Calculated properties

Q: What does HSE06 give for SiC (P3m1) (+1.5% uniaxial strain along [11-20])?
A: The computed band gap is 2.5 eV.
Experiment gives unstrained SiC (2H, P63mc) a band gap of 3.2 eV.

Q: What does PBEsol give for ScHfAg$_{4}$ (P4/mmm) (remark: doubtful)?
A: The Drude plasma energy (along c) is 1.878 eV and the resistivity times mean free path, ρλ (along c) is 77.63 10⁻¹⁶ Ω m².

Q: What does r2SCAN give for CdZn$_{4}$Te$_{5}$ (R3m)?
A: The formation energy is -0.5 eV per atom.

Q: What does MACE-MPA-0 (machine-learned potential) give for In$_{6}$AlP$_{6}$Sb (R3m)?
A: The formation energy is -0.2 eV per atom.

Q: What does r2SCAN give for Sn$_{6}$PbSi$_{3}$ (R3m)?
A: The bulk modulus is 48 GPa.

Q: What does HSE06 give for TaVSiC$_{3}$ (P3m1)?
A: The lowest optical phonon at the zone centre (negative if imaginary) is 101.8 cm⁻¹.

Task: estimate the EV93 result for CsYS2O8 (P-3m1).
Answer: mean electron effective mass 0.90 electron masses

Task: estimate the HSE06 result for Y$_{5}$In (P4/mmm).
Answer: lowest optical phonon at the zone centre (negative if imaginary) 60.23 cm⁻¹

Task: estimate the LDA result for Ba$_{2}$SrPbSe$_{4}$ (P2/m).
Answer: formation energy -1.8 eV per atom

Task: estimate the r2SCAN result for CdN$_{6}$ (C2) (+2.4% strain applied along the [100] axis).
Answer: energy relative to the unstrained cell 0.707 meV/atom and uniaxial stress, positive in tension 0.654 GPa

Task: estimate the SevenNet-0 (machine-learned potential) result for La2RuCuC (P4/mmm).
Answer: formation energy -0.2 eV per atom

Task: estimate the rev-vdW-DF2 result for TaW$_{3}$ (Immm) (remark: without LO-TO splitting).
Answer: highest zone-center phonon frequency 214 cm⁻¹

Q: What does PET-OMAD-S (machine-learned potential) give for AgGaCl3Br (P1) (+2% uniaxial strain along [100]) (remark: without LO-TO splitting)?
A: The highest zone-center phonon frequency is 350 cm⁻¹.

Task: estimate the r2SCAN+SOC result for cubic Ti₆IrBi (Pm3̄) (+1.5% equibiaxial strain in (001)).
Answer: density of states within about 0.2 eV of the Fermi level 1.012 states/eV per atom

Q: What does r2SCAN+D3(BJ) give for SnZr$_{2}$S$_{2}$Se$_{4}$ (C2)?
A: The computed smallest direct gap is 0.679 eV.

Q: What does SOGGA11 give for SrV$_{2}$PdS$_{8}$ (P$\bar{3}$)?
A: The computed smallest direct gap is 0.661 eV.